{"formula": "MnAgZn", "sg": "P4/nmm", "xc": "DFT-r2SCAN", "E_form [eV atom⁻¹]": -0.04}
{"formula": "USb2O6", "sg": "C2/m", "xc": "r2SCAN+rVV10", "m*_DOS,h [m_e]": 1.1, "effective density of states in the valence band at room temperature [cm^-3]": 2.8e+19, "E(VB) − E(VB−1) [eV]": 1.18}
{"formula": "LiBaAlP2", "sg": "C2/m", "xc": "DFT-r2SCAN", "5p-projected electron count per Ba site in the occupied bands": 6.0, "occupied Ba 5p band center relative to the valence band maximum [eV]": -13.33, "3p-projected electron count per Al site in the occupied bands": 1.9, "3p-projected electron count per P site in the occupied bands": 4.5, "occupied P 3p band center relative to the valence band maximum [eV]": -1.94}
{"formula": "Ac4Mg3Cd", "sg": "P4/mmm", "xc": "DFT-r2SCAN", "hyperbolic bandwidth [eV]": 0.00, "mean imaginary dielectric constant ε₂ due to interband transitions at wavelengths of 800 to 2500 nm": 34}
{"formula": "Co2Ni4Cu", "sg": "R-3m", "xc": "DFT-r2SCAN", "elastic constant C11 [GPa]": 394, "elastic constant C12 [GPa]": 149, "elastic constant C13 [GPa]": 109, "elastic constant C33 [GPa]": 383, "elastic constant C44 [GPa]": 71.7, "elastic constant C14 [GPa]": 39.0}
{"formula": "Ba4FeRe2O12", "sg": "C2/m", "xc": "r2SCAN+U", "Θ_CW [K]": -32}
{"formula": "CeThN2Te", "sg": "I4mm", "xc": "DFT-r2SCAN", "5f-projected electron count per Th site in the occupied bands": 0.6, "occupied Th 5f band center relative to the valence band maximum [eV]": -1.74, "2p-projected electron count per N site in the occupied bands": 3.7, "occupied N 2p band center relative to the valence band maximum [eV]": -2.25, "5s-projected electron count per Te site in the occupied bands": 1.7, "occupied Te 5s band center relative to the valence band maximum [eV]": -10.23}
{"formula": "C18H12FNO3", "sg": "P-1", "xc": "r2SCAN+rVV10", "average volume of carbon atoms by Bader partitioning [Å3]": 9.3, "average volume of hydrogen atoms by Bader partitioning [Å3]": 5.9, "average volume of oxygen atoms by Bader partitioning [Å3]": 16.4, "average volume of nitrogen atoms by Bader partitioning [Å3]": 11.3, "average volume of fluorine atoms by Bader partitioning [Å3]": 15.6}
{"formula": "Li2CuPtO4", "sg": "P2/m", "xc": "r2SCAN+U", "modulus of the Cu atomic spin moment with SO coupling [μB]": 0.66}
{"formula": "Ba3In2NpO9", "sg": "P-3m1", "xc": "DFT-r2SCAN", "average volume per atom [Å^3/atom]": 15.3}
{"formula": "V3MoRu2", "sg": "Cmmm", "xc": "DFT-r2SCAN", "mean imaginary dielectric constant ε₂ due to interband transitions at wavelengths of 800 to 2500 nm": 61}
{"formula": "RbPTeO5", "sg": "P-1", "xc": "DFT-r2SCAN", "energy above hull (E_hull) [meV atom⁻¹]": 0.0, "cohesive energy E_c [eV atom⁻¹]": 4.52, "theoretical density [g/cm^3]": 3.99, "formation energy with SOC [eV atom⁻¹]": -1.935}
{"formula": "CaHfBi", "sg": "P4/nmm", "xc": "r2SCAN+rVV10", "electric field gradient V_zz at Ca [×10²¹ V/m²]": -1.47, "Ca quadrupolar asymmetry parameter η_Q": 0.00, "magnitude of e²qQ/h at the Ca site [MHz]": 1.45, "highest-frequency Ca NQR line [MHz]": 0.310, "electric field gradient V_zz at Hf [×10²¹ V/m²]": 12.9, "Hf quadrupolar asymmetry parameter η_Q": 0.00}
{"formula": "Co5Ir4", "sg": "I4/mmm", "xc": "DFT-r2SCAN", "on-site magnetic moment m_Ir [μB]": 0.26}
{"formula": "YCoIr2Ga4", "sg": "R-3m", "xc": "DFT-r2SCAN", "elastic constant C11 [GPa]": 258, "elastic constant C12 [GPa]": 124, "elastic constant C13 [GPa]": 80.1, "elastic constant C33 [GPa]": 164, "elastic constant C44 [GPa]": 58.3, "elastic constant C14 [GPa]": -37.2}
{"formula": "NbAs", "sg": "P63/mmc", "xc": "DFT-r2SCAN", "magnitude of e²qQ/h at the As site [MHz]": 16.7, "highest-frequency As NQR line [MHz]": 8.37}
{"formula": "Ca3TiTa3N8", "sg": "R-3m", "xc": "DFT-r2SCAN", "hyperbolic bandwidth [eV]": 0.00, "mean imaginary dielectric constant ε₂ due to interband transitions at wavelengths of 800 to 2500 nm": 2.3}
{"formula": "La4MgZn3", "sg": "Pmmm", "xc": "DFT-r2SCAN", "λ at the reflectance dip [nm]": 650, "reflectivity at the dip [%]": 58}
{"formula": "Ca2Ni4PdAs3", "sg": "P-4m2", "xc": "DFT-r2SCAN", "modulus of rigidity [GPa]": 35.0, "elastic modulus [GPa]": 95.4, "lateral contraction ratio ν": 0.36, "theoretical density [g/cm^3]": 6.68, "bulk modulus of elasticity [GPa]": 115, "elastic anisotropy index Aᵁ": 0.53}
{"formula": "Ba3MnO5", "sg": "I4/mcm", "xc": "r2SCAN+U", "bulk/shear modulus ratio": 2.17, "longitudinal sound velocity [km/s]": 4.68, "sound velocity v_T (shear mode) [km/s]": 2.50, "average sound velocity [km/s]": 2.79, "θ_D [K]": 321, "minimum lattice contribution to the thermal conductivity [W/(m·K)]": 0.80}
{"formula": "Mn2NbGa", "sg": "P4/mmm", "xc": "DFT-r2SCAN", "magnitude of e²qQ/h at the Nb site [MHz]": 36.7, "highest-frequency Nb NQR line [MHz]": 6.11, "electric field gradient V_zz at Ga [×10²¹ V/m²]": 4.86, "Ga quadrupolar asymmetry parameter η_Q": 0.00, "magnitude of e²qQ/h at the Ga site [MHz]": 20.1, "highest-frequency Ga NQR line [MHz]": 10.0}
{"formula": "Ba7Ir6O19", "sg": "C2/m", "xc": "DFT-r2SCAN", "modulus of rigidity [GPa]": 47.6, "elastic modulus [GPa]": 125, "lateral contraction ratio ν": 0.31, "theoretical density [g/cm^3]": 8.65, "bulk modulus of elasticity [GPa]": 110, "elastic anisotropy index Aᵁ": 0.32}
{"formula": "TiRuPdAl", "sg": "P4mm", "case": "ruthenium-99 Mössbauer spectra", "xc": "DFT-r2SCAN", "δ(Ru) relative to metallic Ru [mm/s]": -0.22, "Mössbauer quadrupole coupling of ruthenium [mm/s]": -0.17, "electric field gradient V_zz at Ru [×10²¹ V/m²]": -2.14, "Ru quadrupolar asymmetry parameter η_Q": 0.00}
{"formula": "Ni4PtCu15", "sg": "P4/mmm", "xc": "DFT-r2SCAN", "3d-projected electron count per Ni site in the occupied bands": 9.0, "DOS-weighted average of E − E_F over occupied Ni 3d states [eV]": -1.22, "5d-projected electron count per Pt site in the occupied bands": 9.3, "DOS-weighted average of E − E_F over occupied Pt 5d states [eV]": -3.25, "3d-projected electron count per Cu site in the occupied bands": 9.8, "DOS-weighted average of E − E_F over occupied Cu 3d states [eV]": -2.79}
{"formula": "YRhSi3", "sg": "Cmmm", "xc": "DFT-r2SCAN", "nearest-neighbour spacing d(Si–Si) [Å]": 2.33, "d_NN(Rh–Si) [Å]": 2.34, "d_NN(Y–Si) [Å]": 3.04}
{"formula": "GdMn3V4O12", "sg": "R-3", "xc": "r2SCAN+U", "onset of opposite-spin states below the top of the valence band [eV]": 2.50, "spin splitting between the conduction band edges [eV]": 0.87}
{"formula": "CrRu3", "sg": "Pmm2", "xc": "DFT-r2SCAN", "ρλ along the worst axis [×10⁻¹⁶ Ω m²]": 11.9}
{"formula": "Ag2MgAsSe4", "sg": "I-4", "xc": "r2SCAN+rVV10", "absorptive part of the interband relative permittivity at 3 eV": 7.2, "absorptive part of the interband relative permittivity at 5 eV": 5.8}
{"formula": "LaFeN2", "sg": "P3_121", "xc": "DFT-r2SCAN", "average electron effective mass [m_e]": 3.00}
{"formula": "La2Pt4In3Si", "sg": "P-4m2", "xc": "DFT-r2SCAN", "average volume of lanthanum atoms by Bader partitioning [Å3]": 22.7, "average volume of platinum atoms by Bader partitioning [Å3]": 25.6, "average volume of indium atoms by Bader partitioning [Å3]": 18.1, "average volume of silicon atoms by Bader partitioning [Å3]": 16.6}
{"formula": "potassium hexafluoroyttrate (K3YF6)", "sg": "P2_1/c", "xc": "DFT-r2SCAN", "bulk/shear modulus ratio": 2.46, "longitudinal sound velocity [km/s]": 4.30, "sound velocity v_T (shear mode) [km/s]": 2.21, "average sound velocity [km/s]": 2.47, "θ_D [K]": 279, "minimum lattice contribution to the thermal conductivity [W/(m·K)]": 0.69}
{"formula": "Cu4TiS4", "sg": "I-42m", "xc": "DFT-r2SCAN", "average volume of copper atoms by Bader partitioning [Å3]": 13.6, "average volume of titanium atoms by Bader partitioning [Å3]": 9.3, "average volume of sulfur atoms by Bader partitioning [Å3]": 22.8}